Compound & Case & Method & Effective coordination number of nitrogen & Mean N bond length [angstrom] \\
\hline
(Zn, Ti) co-doped layered hexagonal GaN with 16.7% Zn and 16.7% Ti on the cation sites, layers held flat & in-plane lattice fixed to that of wurtzite (0001) at 0% biaxial strain, one Ga$_{32}$Zn$_{8}$Ti$_{8}$N$_{48}$ special quasirandom structure & r2SCAN+rVV10 & 3.2 & 1.873 \\
(Mg, Ti) co-doped layered hexagonal AlN with 16.7% Mg and 16.7% Ti on the cation sites, layers held flat & in-plane lattice fixed to that of wurtzite (0001) at +3% biaxial strain, one Al$_{32}$Mg$_{8}$Ti$_{8}$N$_{48}$ special quasirandom structure & r2SCAN+rVV10 & 4.3 & 1.937 \\